First-principles data

We ran r2SCAN on orthorhombic LaBi3V4O16 (lanthanum bismuth vanadium oxide) in #21 and found that its Bi 6p PDOS per atom integrated over occupied states is 1.1, its occupied Bi 6p band centre relative to the VBM is -3.98 eV, its V 3d PDOS per atom integrated over occupied states is 2.9, its occupied V 3d band centre relative to the VBM is -3.18 eV, its O 2p PDOS per atom integrated over occupied states is 4.8 and its occupied O 2p band centre relative to the VBM is -2.23 eV. When Fe4Te3Se in P1 is calculated with r2SCAN+rVV10, the Fe 3d PDOS per atom integrated over occupied states is 6.6, the occupied Fe 3d band centre relative to the VBM is -2.93 eV, the Te 5s PDOS per atom integrated over occupied states is 1.9, the occupied Te 5s band centre relative to the VBM is -11.48 eV, the Te 5p PDOS per atom integrated over occupied states is 4.5 and the occupied Te 5p band centre relative to the VBM is -3.06 eV. When triclinic C24H19NO5S in #1 is calculated with r2SCAN+rVV10, the N 2p PDOS per atom integrated over occupied states is 2.3, the occupied N 2p band centre relative to the VBM is -7.45 eV, the S 3p PDOS per atom integrated over occupied states is 3.7 and the occupied S 3p band centre relative to the VBM is -3.34 eV. We ran r2SCAN on cubic Ba8Y3Pt4O18 (barium yttrium platinum oxide) in #221 and found that its Ba 5p PDOS per atom integrated over occupied states is 5.9, its centre of gravity of the occupied Ba 5p states with respect to the Fermi energy is -12.55 eV, its Y 4d PDOS per atom integrated over occupied states is 1.4, its centre of gravity of the occupied Y 4d states with respect to the Fermi energy is -3.62 eV, its Pt 5d PDOS per atom integrated over occupied states is 8.0 and its centre of gravity of the occupied Pt 5d states with respect to the Fermi energy is -3.18 eV. We ran r2SCAN on monoclinic Rb6UMo4O18 (rubidium uranium molybdenum oxide) in #15 and found that its Rb 4p PDOS per atom integrated over occupied states is 6.0, its occupied Rb 4p band centre relative to the VBM is -8.16 eV, its U 6d PDOS per atom integrated over occupied states is 1.7, its occupied U 6d band centre relative to the VBM is -3.06 eV, its U 5f PDOS per atom integrated over occupied states is 2.6 and its occupied U 5f band centre relative to the VBM is -1.54 eV. When hexagonal KSb4O6I in #191 is calculated with r2SCAN, the K 3p PDOS per atom integrated over occupied states is 6.0, the occupied K 3p band centre relative to the VBM is -12.76 eV, the Sb 5s PDOS per atom integrated over occupied states is 1.5, the occupied Sb 5s band centre relative to the VBM is -6.43 eV, the Sb 5p PDOS per atom integrated over occupied states is 1.6 and the occupied Sb 5p band centre relative to the VBM is -3.87 eV. We ran r2SCAN+rVV10 on triclinic C16H16BeN2O3 in #2 and found that its O 2p PDOS per atom integrated over occupied states is 4.8 and its occupied O 2p band centre relative to the VBM is -3.91 eV. When orthorhombic CoUS3 (cobalt uranium sulfide) in #62 is calculated with r2SCAN, the Co 3d PDOS per atom integrated over occupied states is 7.7, the centre of gravity of the occupied Co 3d states with respect to the Fermi energy is -1.82 eV, the U 6d PDOS per atom integrated over occupied states is 2.4, the U 5f PDOS per atom integrated over occupied states is 2.9, the centre of gravity of the occupied U 5f states with respect to the Fermi energy is -1.06 eV and the S 3p PDOS per atom integrated over occupied states is 4.5. We ran r2SCAN on Ba3ThF10 in Cmcm and found that its F 2p PDOS per atom integrated over occupied states is 5.7 and its occupied F 2p band centre relative to the VBM is -1.20 eV. When ZrIrPtIn in I-4m2 is calculated with r2SCAN, the Zr 4d PDOS per atom integrated over occupied states is 3.0, the centre of gravity of the occupied Zr 4d states with respect to the Fermi energy is -3.45 eV, the Ir 5d PDOS per atom integrated over occupied states is 8.0, the centre of gravity of the occupied Ir 5d states with respect to the Fermi energy is -3.13 eV, the Pt 5d PDOS per atom integrated over occupied states is 8.9 and the centre of gravity of the occupied Pt 5d states with respect to the Fermi energy is -4.22 eV. When monoclinic K4W2O6S2·3H2O in #15 is calculated with r2SCAN, the H 1s PDOS per atom integrated over occupied states is 0.4, the occupied H 1s band centre relative to the VBM is -6.64 eV, the S 3p PDOS per atom integrated over occupied states is 4.8 and the occupied S 3p band centre relative to the VBM is -0.68 eV. When TiTa2Nb in F-43m is calculated with r2SCAN, the Ti 3d PDOS per atom integrated over occupied states is 2.8, the centre of gravity of the occupied Ti 3d states with respect to the Fermi energy is -1.29 eV, the Ta 5d PDOS per atom integrated over occupied states is 4.1, the centre of gravity of the occupied Ta 5d states with respect to the Fermi energy is -1.65 eV, the Nb 4d PDOS per atom integrated over occupied states is 4.4 and the centre of gravity of the occupied Nb 4d states with respect to the Fermi energy is -1.69 eV.